tetragonal CsMn2P2 (space group I4/mmm), arsenic atom occupying a phosphorus lattice site (AsP), with 25% arsenic
functional: GGA-PBEsol
lattice constant a: 3.766 Å
lattice constant c: 14.66 Å
mean distance from the doped site to its 4 nearest neighbours: 2.361 Å
change in volume per atom: 1.948 %

tetragonal Al2NiTa (space group I-4m2), (100) facet, slab thickness = 3.8 Å
functional: GGA-PBE
work function: 4.02 eV

rhombohedral Li2Na2Nb3O12Ta (space group R3)
functional: GGA-PBE
remark: doubtful: it includes the strain energy of another functional's geometry
formation energy: -2.57 eV per atom

MoS4Se4W3, 2D sheet
functional: HSE06@PBE
remark: doubtful
ionization potential: 5.99 eV